Compound & Symmetry & System & Functional & Theoretical smallest direct gap [eV] \\
\hline
diantimony tritelluride (Sb$_2$Te$_3$) & P$\bar{3}$m1, trigonal & 2D slab, 1 layer & HISS & 1.254 \\